Within optB88-vdW//rev-vdW-DF2, an adlayer of atomic N on Si-terminated hexagonal MoSi2(10-11) (1.07 nm² cell) (remark: not checked against measurements; the surface itself rearranges; lies above a mixture of thinner and denser layers in rev-vdW-DF2) is found to have a mean formation energy per adsorbate at 5.6 per nm², against N<sub>2</sub>(g) of -0.72 eV, a mean formation energy per adsorbate at 7.5 per nm², against N<sub>2</sub>(g) of -0.81 eV, a mean formation energy per adsorbate at 9.4 per nm², against N<sub>2</sub>(g) of -0.97 eV, a mean formation energy per adsorbate at 11.2 per nm², against N<sub>2</sub>(g) of -1.01 eV and a mean formation energy per adsorbate at 13.1 per nm², against N<sub>2</sub>(g) of -1.05 eV. an adlayer of acac on Ru(10-11) (1.59 nm² cell, acac: acetylacetonate) was studied in rev-vdW-DF2 (remark: not checked against measurements), where its ΔE<sub>f</sub> per adsorbate at θ = 0.6 nm⁻² (ref. CH<sub>4</sub>(g), H<sub>2</sub>O(g), H<sub>2</sub>(g)) equals 2.91 eV, its ΔE<sub>f</sub> per adsorbate at θ = 1.3 nm⁻² (ref. CH<sub>4</sub>(g), H<sub>2</sub>O(g), H<sub>2</sub>(g)) equals 2.93 eV, its ΔE<sub>f</sub> per adsorbate at θ = 1.9 nm⁻² (ref. CH<sub>4</sub>(g), H<sub>2</sub>O(g), H<sub>2</sub>(g)) equals 2.94 eV, its ΔE<sub>f</sub> per adsorbate at θ = 2.5 nm⁻² (ref. CH<sub>4</sub>(g), H<sub>2</sub>O(g), H<sub>2</sub>(g)) equals 3.28 eV, its ΔE<sub>f</sub> per adsorbate at θ = 3.2 nm⁻² (ref. CH<sub>4</sub>(g), H<sub>2</sub>O(g), H<sub>2</sub>(g)) equals 3.58 eV and its ΔE<sub>f</sub> per adsorbate at θ = 3.8 nm⁻² (ref. CH<sub>4</sub>(g), H<sub>2</sub>O(g), H<sub>2</sub>(g)) equals 4.00 eV. Within rev-vdW-DF2, CH<sub>3</sub>O/Rh(211) (in-plane cell area 1.07 nm²) (remark: the surface itself rearranges; lies above a mixture of thinner and denser layers in rev-vdW-DF2) is found to have a ΔE<sub>f</sub> per adsorbate at θ = 11.2 nm⁻² (ref. CH<sub>4</sub>(g), H<sub>2</sub>O(g), H<sub>2</sub>(g)) of 1.40 eV. Within optB88-vdW//rev-vdW-DF2, CH/Pt(111) (in-plane cell area 1.29 nm²) (remark: the surface itself rearranges) is found to have an average formation energy per adsorbate with respect to CH<sub>4</sub> and H<sub>2</sub> gases, 9.3 adsorbates/nm² of 1.28 eV, an average formation energy per adsorbate with respect to CH<sub>4</sub> and H<sub>2</sub> gases, 11.7 adsorbates/nm² of 1.44 eV and an average formation energy per adsorbate with respect to CH<sub>4</sub> and H<sub>2</sub> gases, 12.4 adsorbates/nm² of 1.51 eV. Within rev-vdW-DF2, an adlayer of SiH on the Si-terminated (110) surface of Mo<sub>5</sub>Si<sub>3</sub> (in-plane cell area 1.01 nm²) (remark: not checked against measurements) is found to have an average formation energy per adsorbate with respect to SiH<sub>4</sub> and H<sub>2</sub> gases, 1.0 adsorbates/nm² of -0.55 eV, an average formation energy per adsorbate with respect to SiH<sub>4</sub> and H<sub>2</sub> gases, 6.0 adsorbates/nm² of -0.53 eV, an average formation energy per adsorbate with respect to SiH<sub>4</sub> and H<sub>2</sub> gases, 8.0 adsorbates/nm² of -0.46 eV, an average formation energy per adsorbate with respect to SiH<sub>4</sub> and H<sub>2</sub> gases, 9.9 adsorbates/nm² of -0.37 eV, an average formation energy per adsorbate with respect to SiH<sub>4</sub> and H<sub>2</sub> gases, 10.9 adsorbates/nm² of -0.33 eV and an average formation energy per adsorbate with respect to SiH<sub>4</sub> and H<sub>2</sub> gases, 11.9 adsorbates/nm² of -0.25 eV. CH<sub>3</sub>CH(CH<sub>3</sub>)O on γ-phase TiAl(110) with Al termination (in-plane cell area 1.37 nm²) was studied in r²SCAN+rVV10//rev-vdW-DF2 (remark: not checked against measurements; the slab's lower magnetic state isn't used), where its ΔE<sub>f</sub> per adsorbate at θ = 0.7 nm⁻² (ref. CH<sub>4</sub>(g), H<sub>2</sub>O(g), H<sub>2</sub>(g)) equals 0.83 eV, its ΔE<sub>f</sub> per adsorbate at θ = 1.5 nm⁻² (ref. CH<sub>4</sub>(g), H<sub>2</sub>O(g), H<sub>2</sub>(g)) equals 0.85 eV, its ΔE<sub>f</sub> per adsorbate at θ = 2.2 nm⁻² (ref. CH<sub>4</sub>(g), H<sub>2</sub>O(g), H<sub>2</sub>(g)) equals 0.86 eV, its ΔE<sub>f</sub> per adsorbate at θ = 2.9 nm⁻² (ref. CH<sub>4</sub>(g), H<sub>2</sub>O(g), H<sub>2</sub>(g)) equals 0.90 eV, its ΔE<sub>f</sub> per adsorbate at θ = 3.7 nm⁻² (ref. CH<sub>4</sub>(g), H<sub>2</sub>O(g), H<sub>2</sub>(g)) equals 0.88 eV and its ΔE<sub>f</sub> per adsorbate at θ = 4.4 nm⁻² (ref. CH<sub>4</sub>(g), H<sub>2</sub>O(g), H<sub>2</sub>(g)) equals 0.88 eV. a cyclopentadienyl (Cp) adlayer on Ir(111) (in-plane cell area 1.03 nm²) was studied in optB88-vdW//rev-vdW-DF2 (remark: not checked against measurements), where its average formation energy per adsorbate with respect to CH<sub>4</sub> and H<sub>2</sub> gases, 1.0 adsorbates/nm² equals 3.82 eV, its average formation energy per adsorbate with respect to CH<sub>4</sub> and H<sub>2</sub> gases, 1.9 adsorbates/nm² equals 3.96 eV, its average formation energy per adsorbate with respect to CH<sub>4</sub> and H<sub>2</sub> gases, 2.9 adsorbates/nm² equals 4.14 eV and its average formation energy per adsorbate with respect to CH<sub>4</sub> and H<sub>2</sub> gases, 3.9 adsorbates/nm² equals 4.55 eV. an adlayer of NiCp on Si-terminated NiSi2(111) (in-plane cell area 1.54 nm²) was studied in optB88-vdW//rev-vdW-DF2 (remark: not checked against measurements; at best metastable in rev-vdW-DF2), where its adsorbate formation energy averaged over the layer, 3.3 nm⁻², with chemical potentials set by Ni(s), CH<sub>4</sub>(g) and H<sub>2</sub>(g) equals 4.97 eV and its adsorbate formation energy averaged over the layer, 5.9 nm⁻², with chemical potentials set by Ni(s), CH<sub>4</sub>(g) and H<sub>2</sub>(g) equals 6.00 eV. adsorbed layer of C atoms on Si-terminated CoSi<sub>2</sub>(111) (in-plane cell area 1.12 nm²) was studied in optB88-vdW//rev-vdW-DF2 (remark: not checked against measurements; the surface itself rearranges), where its average formation energy per adsorbate with respect to CH<sub>4</sub> and H<sub>2</sub> gases, 0.9 adsorbates/nm² equals 2.82 eV, its average formation energy per adsorbate with respect to CH<sub>4</sub> and H<sub>2</sub> gases, 9.9 adsorbates/nm² equals 2.40 eV and its average formation energy per adsorbate with respect to CH<sub>4</sub> and H<sub>2</sub> gases, 13.5 adsorbates/nm² equals 2.51 eV. Within r²SCAN+rVV10//rev-vdW-DF2, CH<sub>3</sub>CH(CH<sub>2</sub>)CH<sub>3</sub>/NiAl(110), Al/Ni-terminated surface (in-plane cell area 0.94 nm²) (remark: not checked against measurements) is found to have an average formation energy per adsorbate with respect to CH<sub>4</sub> and H<sub>2</sub> gases, 1.1 adsorbates/nm² of 2.78 eV, an average formation energy per adsorbate with respect to CH<sub>4</sub> and H<sub>2</sub> gases, 2.1 adsorbates/nm² of 2.79 eV, an average formation energy per adsorbate with respect to CH<sub>4</sub> and H<sub>2</sub> gases, 3.2 adsorbates/nm² of 2.74 eV, an average formation energy per adsorbate with respect to CH<sub>4</sub> and H<sub>2</sub> gases, 4.3 adsorbates/nm² of 2.77 eV and an average formation energy per adsorbate with respect to CH<sub>4</sub> and H<sub>2</sub> gases, 5.3 adsorbates/nm² of 3.13 eV. N-covered NiSi(111) surface with Ni/Si termination (atomic N adlayer) (in-plane cell area 1.16 nm²) was studied in rev-vdW-DF2 (remark: not checked against measurements), where its mean formation energy per adsorbate at 0.9 per nm², against N<sub>2</sub>(g) equals -0.71 eV and its mean formation energy per adsorbate at 3.5 per nm², against N<sub>2</sub>(g) equals -0.69 eV. SiH/CoSi(100), Co/Si-terminated surface (in-plane cell area 1.17 nm²) was studied in rev-vdW-DF2 (remark: not checked against measurements; a forced packing, past saturation), where its average formation energy per adsorbate with respect to SiH<sub>4</sub> and H<sub>2</sub> gases, 15.4 adsorbates/nm² equals -0.14 eV.